Formula & Symmetry & Functional & Total magnetic moment per atom [μ_B/atom] \\
\hline
platinum tantalum selenide PtTa$_{2}$Se$_{6}$ & C2/m & r²SCAN+D4 & 0.00 \\
sodium scandium sulfide Na$_{3}$Sc$_{7}$S$_{12}$ & P2/m & r²SCAN & 0.00 \\
TaOCl$_{3}$ & P4$_{2}$/mnm & r²SCAN & 0.00 \\
Mg2ScTaO6 & R-3 & r²SCAN+rVV10 & 0.00 \\
silver lead bromide AgPbBr$_{3}$ & R3c & r²SCAN+rVV10 & 0.00 \\
Mg$_{6}$PtAl$_{2}$ intermetallic & P$\bar{6}$2m & r²SCAN & 0.00 \\
Cs1 I3 Tl1 & Cmcm & r²SCAN+rVV10 & 0.00 \\
ScRh2Sb & Fm-3m & r²SCAN & 0.00 \\
tantalum ruthenium phosphide TaRuP & F$\bar{4}$3m & r²SCAN & 0.00 \\
BaMgGa & P-62m & r²SCAN & 0.00 \\
lanthanum stannate pyrochlore & - & r²SCAN & 0.00 \\
Ca$_{6}$SiN$_{2}$Se & Cmmm & r²SCAN & 0.00 \\
lanthanum ruthenium boride LaRu$_{3}$B$_{2}$ & P6/mmm & r²SCAN & 0.00 \\
SrNiSn4 & Cmcm & GGA-PBE & 0.00 \\
scandium technetium boride ScTcB$_{2}$ & Pnma & r²SCAN & 0.00 \\
K2Sr2ThO5 & C2/m & r²SCAN & 0.00 \\